DFT results

In experiments on VC (Fm-3m), the shear modulus is 159 GPa and the Young's modulus is 422 GPa. Calculations on rock-salt vanadium carbide (Fm-3m) with DFT-LDA yield an electronic DOS in a window of about ±0.2 eV centered on the Fermi energy of 0.528 states/eV per atom, an average Fermi velocity of 4.919 10⁵ m/s, a G_Hill of 245.7 GPa, a Young's modulus (Voigt–Reuss–Hill average) of 597.3 GPa, a C11 of 751.3 GPa and a C12 of 149.3 GPa. When unstrained Fe2O3 (α, corundum, R-3c) is measured, the ordered moment is 5 μB (for Fe). Calculations on rhombohedral ferric oxide (R-3c) (-4.5% (0001) biaxial strain, out-of-plane dimension fixed) with WC yield an electronic DOS in a window of about ±0.2 eV centered on the Fermi energy of 0.694 states/eV per atom, a spin polarization ratio near the Fermi energy of -99.54 % and a maximum spin magnetic moment on a single atom of 0.884 μ_B. With DFT (PBE), we obtain for cubic erbium monosulfide (F-43m) an electronic DOS in a window of about ±0.2 eV centered on the Fermi energy of 3.745 states/eV per atom, an average Fermi velocity of 0.463 10⁵ m/s, a spin polarization ratio near the Fermi energy of -83.23 %, a maximum spin magnetic moment on a single atom of 2.322 μ_B and an energy relative to the rock-salt phase of 365.2 meV atom⁻¹. With PBE+D3(BJ), we obtain for trigonal GaSbP2 (P3m1) an electronic DOS in a window of about ±0.2 eV centered on the Fermi energy of 0.355 states/eV per atom. With DFT (PBE), we obtain for Co2Ni3Cu2 (R3m) an electronic DOS in a window of about ±0.2 eV centered on the Fermi energy of 1.035 states/eV per atom, a spin polarization ratio near the Fermi energy of -65.94 % and a maximum spin magnetic moment on a single atom of 1.774 μ_B. Calculations on α-tin (Fd-3m) with r2SCAN meta-GGA yield an electronic DOS in a window of about ±0.2 eV centered on the Fermi energy of 0.018 states/eV per atom. Calculations on hexagonal PtPdSi (P-62m) (in the unit cell of PdNiSi) with r2SCAN+rVV10 yield an electronic DOS in a window of about ±0.2 eV centered on the Fermi energy of 0.147 states/eV per atom. With DFT-LDA, we obtain for tetragonal AgInO (P4/mmm) (in the unit cell of InNaO) an electronic DOS in a window of about ±0.2 eV centered on the Fermi energy of 0.209 states/eV per atom and an average Fermi velocity of 5.766 10⁵ m/s. With optB88-vdW, we obtain for rhombohedral NiMnTe2 (R-3m) (remark: doubtful) an electronic DOS in a window of about ±0.2 eV centered on the Fermi energy of 0.461 states/eV per atom, an average Fermi velocity of 4.616 10⁵ m/s, a spin polarization ratio near the Fermi energy of 30.18 % and a maximum spin magnetic moment on a single atom of 3.760 μ_B. Calculations on trigonal TaHfS3Se (P3m1) with r2SCAN+D3(BJ)-ATM yield an electronic DOS in a window of about ±0.2 eV centered on the Fermi energy of 0.364 states/eV per atom. Calculations on ScTaPd6 (P4/mmm) (+3% uniaxial strain along [001]) with DFT (PBEsol) (remark: doubtful) yield an electronic DOS in a window of about ±0.2 eV centered on the Fermi energy of 0.224 states/eV per atom. Calculations on trigonal NiCoPd2 (P3m1) with DFT-LDA yield an electronic DOS in a window of about ±0.2 eV centered on the Fermi energy of 1.271 states/eV per atom, an average Fermi velocity of 2.786 10⁵ m/s, a spin polarization ratio near the Fermi energy of -66.12 % and a maximum spin magnetic moment on a single atom of 1.880 μ_B. With DFT (PBE), we obtain for orthorhombic AuCoGe2 (Pmn21) (under uniaxial strain of -1.5% in the [100] direction) an electronic DOS in a window of about ±0.2 eV centered on the Fermi energy of 0.416 states/eV per atom, a ΔE vs. the undeformed cell of 0.891 meV atom⁻¹ and a uniaxial stress (+ tensile, − compressive) of -1.025 GPa. Calculations on hexagonal GaNaSe2 (P-6m2) with DFT-LDA yield an electronic DOS in a window of about ±0.2 eV centered on the Fermi energy of 0.534 states/eV per atom. With DFT (PBEsol), we obtain for Si5C4Ge (Cm) (+4.5% shear strain between [100] and [010]) an electronic DOS in a window of about ±0.2 eV centered on the Fermi energy of 0.113 states/eV per atom. With optB88-vdW, we obtain for orthorhombic ordered PtGe0.5Si0.5 (Pmc21) (+1.5% equibiaxial strain in (001)) an electronic DOS in a window of about ±0.2 eV centered on the Fermi energy of 0.265 states/eV per atom. Calculations on hcp copper (+2.25% (10-10) biaxial strain, out-of-plane dimension fixed) with DFT-LDA yield an electronic DOS in a window of about ±0.2 eV centered on the Fermi energy of 0.313 states/eV per atom, an average Fermi velocity of 10.04 10⁵ m/s, a ΔE vs. the undeformed cell of 14.53 meV atom⁻¹ and a ⟨σ_∥⟩ (tension positive) of 8.754 GPa. With PBE+D3, we obtain for SbIn2As3 (P-6m2) an electronic DOS in a window of about ±0.2 eV centered on the Fermi energy of 0.470 states/eV per atom. Calculations on B2 ScMg with MS2 yield an electronic DOS in a window of about ±0.2 eV centered on the Fermi energy of 1.050 states/eV per atom and an average Fermi velocity of 3.704 10⁵ m/s. Calculations on tetragonal NbTaHfC3 (I4mm) with rVV10 yield an electronic DOS in a window of about ±0.2 eV centered on the Fermi energy of 0.313 states/eV per atom. Calculations on rhombohedral Nb2TaZr2N5 (R3m) with WC yield an electronic DOS in a window of about ±0.2 eV centered on the Fermi energy of 0.416 states/eV per atom. With vdW-DF2, we obtain for trigonal In2AgAu6Pd (P3m1) (external pressure of 2 GPa) (remark: doubtful) an electronic DOS in a window of about ±0.2 eV centered on the Fermi energy of 0.329 states/eV per atom. Calculations on hexagonal TaBiSe4 (P-6m2) with r2SCAN meta-GGA yield an electronic DOS in a window of about ±0.2 eV centered on the Fermi energy of 0.704 states/eV per atom. With DFT-LDA, we obtain for tetragonal W2Ge3C5 (I-4m2) an electronic DOS in a window of about ±0.2 eV centered on the Fermi energy of 0.361 states/eV per atom.